- Si$_5$GeP$_8$ (space group Cc): PET-MAD-S 1.6 (machine-learned potential) K$_0$ 63 GPa
- Rb2Zn3GeAs4 (space group C222): MS2 (remark: doubtful) density of states N(E) averaged over approximately E$_F$ ± 0.2 eV 0.096 states/eV per atom
- Ge$_2$Si$_5$C$_5$ (space group P3m1), under an applied pressure of 1 GPa: rev-vdW-DF2 (remark: doubtful: this method may have relaxed the cell to another structure than the given one) density of states N(E) averaged over approximately E$_F$ ± 0.4 eV 0.191 states/eV per atom
- AgCu4NiSn2 (space group R3m), at 4 GPa: DFT-PBEsol computed band gap E$_g$ 0.00 eV
- Fe2Co3Ni2 (space group I4mm): DFT-PBE volume per atom 11.1 A^3/atom
- InBNP (space group P3m1): rev-vdW-DF2 density of states N(E) averaged over approximately E$_F$ ± 0.2 eV 0.357 states/eV per atom
- Ru2Ga (space group Cmmm): DFT-PBEsol (remark: doubtful) formation enthalpy 0.18 eV/atom
- NaBiTe$_2$ (space group Fdd2): DFT-PBEsol volume per atom 31.8 A^3/atom
- WO3 (space group Pm-3m), -1.6% uniaxial strain along [001]: SevenNet-l3i5 (machine-learned potential) (remark: without LO-TO splitting) top zone-centre optical mode 662 cm⁻¹
- alpha-iron: RPBE Debye characteristic temperature from elastic data 436.4 K; vs measured: Debye temperature = 470 K (α, bulk)
- AgNi$_2$Al (space group F-43m), under an applied pressure of 6 GPa: DFT-PBEsol computed band gap E$_g$ 0.00 eV
- Li6TeO6 (space group R-3), +3.6% biaxial strain in the (0001) plane, other dimensions held: DFT-PBE nearest-neighbor distance averaged over all atoms 1.997 angstrom, shortest Li–neighbor distance in the first coordination shell 2.023 angstrom, maximum distance from Li to its first-shell neighbors 2.198 angstrom